Calculated properties

Formula; Method; Length of the new tantalum–hydrogen bond in the first reaction product [Å]; Mayer's bond order for the new tantalum-hydrogen bond in the first-listed product; Partial atomic charge (Hirshfeld) on Ta in product 1 [e]; d(Si–C) of the new bond in the second product [Å]; Mayer bond order of the new Si-C bond in the second product; q_Hirshfeld(Si) in product 2 [e]
gas-phase formation of TaH2(CH3)Cl2 and SiH3CH3 from TaH(CH3)2Cl2 and SiH4 via ligand exchange; ωB97X-D3(BJ); 1.75; 0.99; 0.59; 1.87; 1.10; 0.31